At the LAK on r2SCAN geometries level, a Zn atom (bonded to 5 O; to 4 O without the defect; 2.54 Å from the defect) at interstitial H (charge -1; as a hydroxyl; nearest metals Zn at 2.5 Å, Zn at 2.5 Å, Zn at 3.2 Å, Ga at 3.6 Å and In at 3.6 Å) in reduced-density amorphous InGaZnO₄ (ρ = 4.75 g cm⁻³) (remark: such values missed their lab check; a learned potential made the glass; metals trap two of the electrons, and in HSE06 such forms are almost never as stable as charge +1) shows a ⁶⁷Zn quadrupolar coupling constant C_Q of -9.8 MHz.

At the HSE06 on r2SCAN geometries level, a Zn atom (bonded to 4 O; 2.40 Å from the defect) at interstitial H (charge +1; as a hydroxyl; nearest metals Zn at 2.4 Å, Ga at 2.5 Å, In at 2.6 Å, In at 2.7 Å and In at 2.7 Å) in non-crystalline In–Ga–Zn oxide with [In]:[Ga]:[Zn] = 2:1:1 (remark: such values missed their lab check; a learned potential made the glass) shows a ⁶⁷Zn quadrupolar coupling constant C_Q of -20.6 MHz.